First-principles data

a collision-limit estimate on PBE0-D3(BJ) gives the gas-phase reaction WF3(OH)3 → WF3(OH)2 + OH (remark: not checked against measurements) a log10 of an upper bound on the high-pressure rate constant in s⁻¹ (200 °C) of -20.4, a log10 of an upper bound on the high-pressure rate constant in s⁻¹ (300 °C) of -13.6 and a log10 of an upper bound on the high-pressure rate constant in s⁻¹ (400 °C) of -8.8. a collision-limit estimate on r2SCAN-D4//PBE0-D3(BJ) predicts that the gas-phase reaction [In(OH)]2 → 2 In(OH) (remark: not checked against measurements) has a log10 of an upper bound on the high-pressure rate constant in s⁻¹ (200 °C) of 0.4, a log10 of an upper bound on the high-pressure rate constant in s⁻¹ (300 °C) of 3.4 and a log10 of an upper bound on the high-pressure rate constant in s⁻¹ (400 °C) of 5.5.